Simulation summary

With an independent-particle absorption spectrum (r2SCAN, shifted to HSE06's gap), we obtain for Rb2VOF5 (I4mm) (remark: by direct transitions alone, 0.63 eV above the indirect gap) a photon energy at which the absorption coefficient reaches 1 μm⁻¹ of 5.57 eV. With r2SCAN+rVV10 with independent particles and HSE06's gap, where absorption reaches 1 per μm, we obtain for CaHF (Pnma) (gap: HSE06, wavelength: 589, thickness: 500) (remark: by direct transitions alone, 0.32 eV above the indirect gap) a photon energy at which the absorption coefficient reaches 1 μm⁻¹ of 6.07 eV. Calculations on TiNbSbO6 (C2) with r2SCAN with independent particles and HSE06's gap, where absorption reaches 1 per μm yield a photon energy at which the absorption coefficient reaches 1 μm⁻¹ of 3.37 eV. Calculations on the tin niobium oxide SnNb2O6 (C2/c) with r2SCAN+rVV10 with independent particles and HSE06's gap, where absorption reaches 1 per μm (remark: by direct transitions alone, 0.13 eV above the indirect gap) yield a photon energy at which the absorption coefficient reaches 1 μm⁻¹ of 2.58 eV. With r2SCAN+rVV10 with independent particles and HSE06's gap, where absorption reaches 1 per μm, we obtain for InOF (Fddd) a photon energy at which the absorption coefficient reaches 1 μm⁻¹ of 3.51 eV. Calculations on As8O4 (I-42m) with r2SCAN with independent particles and HSE06's gap, where absorption reaches 1 per μm (remark: by direct transitions alone, 0.27 eV above the indirect gap) yield a photon energy at which the absorption coefficient reaches 1 μm⁻¹ of 1.95 eV. Calculations on LiB6C (Amm2) (gap: G0W0, wavelength: 1550, thickness: 500) with r2SCAN with independent particles and G0W0's gap, where absorption reaches 1 per μm (remark: by direct transitions alone, 0.98 eV above the indirect gap) yield a photon energy at which the absorption coefficient reaches 1 μm⁻¹ of 3.39 eV. Calculations on α-ZrNI (Pmmn) with r2SCAN+D4 with independent particles and r2SCAN+D4's gap, where absorption reaches 1 per μm yield a photon energy at which the absorption coefficient reaches 1 μm⁻¹ of 1.91 eV. With r2SCAN with independent particles and HSE06's gap, where absorption reaches 1 per μm, we obtain for the sodium indium zirconium bromide NaInZrBr6 (R3) (gap: HSE06, wavelength: 589, thickness: 500) (remark: by direct transitions alone, 0.11 eV above the indirect gap) a photon energy at which the absorption coefficient reaches 1 μm⁻¹ of 2.85 eV. Calculations on Al4Si4C7 (R-3m) with r2SCAN+rVV10 with independent particles and HSE06's gap, where absorption reaches 1 per μm (remark: by direct transitions alone, 1.86 eV above the indirect gap) yield a photon energy at which the absorption coefficient reaches 1 μm⁻¹ of 3.49 eV. With r2SCAN+rVV10 with independent particles and HSE06's gap, where absorption reaches 1 per μm, we obtain for the sodium beryllium antimonide NaBeSb (P6_3/mmc) (remark: by direct transitions alone, 0.64 eV above the indirect gap) a photon energy at which the absorption coefficient reaches 1 μm⁻¹ of 2.13 eV. Calculations on Cd(SeCN)2 (P2_1/c) (gap: HSE06, wavelength: 589, thickness: 500) with r2SCAN with independent particles and HSE06's gap, where absorption reaches 1 per μm yield a photon energy at which the absorption coefficient reaches 1 μm⁻¹ of 4.10 eV. With r2SCAN with independent particles and HSE06's gap, where absorption reaches 1 per μm, we obtain for the mercury molybdenum oxide Hg2Mo2O7 (P-1) (remark: by direct transitions alone, 0.31 eV above the indirect gap) a photon energy at which the absorption coefficient reaches 1 μm⁻¹ of 3.53 eV. Calculations on Na4ZnPCl3 (P63/mmc) with r2SCAN+rVV10 with independent particles and HSE06's gap, where absorption reaches 1 per μm yield a photon energy at which the absorption coefficient reaches 1 μm⁻¹ of 2.53 eV. With r2SCAN with independent particles and HSE06's gap, where absorption reaches 1 per μm, we obtain for GaGeSiP (R3m) (remark: by direct transitions alone, 1.12 eV above the indirect gap) a photon energy at which the absorption coefficient reaches 1 μm⁻¹ of 2.56 eV. Calculations on Ba2OI2 (Ibam) with r2SCAN+rVV10 with independent particles and HSE06's gap, where absorption reaches 1 per μm (remark: by direct transitions alone, 0.86 eV above the indirect gap) yield a photon energy at which the absorption coefficient reaches 1 μm⁻¹ of 4.88 eV. With r2SCAN with independent particles and HSE06's gap, where absorption reaches 1 per μm, we obtain for K4TiSiS6 (Cm) (gap: HSE06, wavelength: 589, thickness: 500) a photon energy at which the absorption coefficient reaches 1 μm⁻¹ of 3.24 eV. With r2SCAN+rVV10 with independent particles and HSE06's gap, where absorption reaches 1 per μm, we obtain for SiCN (Pbcn) (remark: by direct transitions alone, 0.02 eV above the indirect gap) a photon energy at which the absorption coefficient reaches 1 μm⁻¹ of 1.88 eV. With r2SCAN+rVV10 with independent particles and r2SCAN+rVV10's gap, where absorption reaches 1 per μm, we obtain for RbAu intermetallic (Pm-3m) (remark: by direct transitions alone, 1.39 eV above the indirect gap) a photon energy at which the absorption coefficient reaches 1 μm⁻¹ of 1.73 eV. Calculations on Ba3(BO3)P (P6_3/mmc) with r2SCAN with independent particles and G0W0's gap, where absorption reaches 1 per μm (remark: by direct transitions alone, 0.27 eV above the indirect gap) yield a photon energy at which the absorption coefficient reaches 1 μm⁻¹ of 3.16 eV. Calculations on Cs2S2 (Immm) with r2SCAN+rVV10 with independent particles and HSE06's gap, where absorption reaches 1 per μm (remark: by direct transitions alone, 0.44 eV above the indirect gap) yield a photon energy at which the absorption coefficient reaches 1 μm⁻¹ of 3.14 eV. Calculations on the calcium indium phosphide CaIn2P2 (P6_3/mmc) with r2SCAN with independent particles and HSE06's gap, where absorption reaches 1 per μm (remark: by direct transitions alone, 0.38 eV above the indirect gap) yield a photon energy at which the absorption coefficient reaches 1 μm⁻¹ of 1.50 eV. Calculations on NbOBr2 (C2) with r2SCAN+rVV10 with independent particles and HSE06's gap, where absorption reaches 1 per μm (remark: by direct transitions alone, 0.33 eV above the indirect gap) yield a photon energy at which the absorption coefficient reaches 1 μm⁻¹ of 2.11 eV. With r2SCAN with independent particles and HSE06's gap, where absorption reaches 1 per μm, we obtain for K2NbO3(OH) (Cm) (gap: HSE06, wavelength: 589, thickness: 500) (remark: by direct transitions alone, 0.77 eV above the indirect gap) a photon energy at which the absorption coefficient reaches 1 μm⁻¹ of 4.16 eV.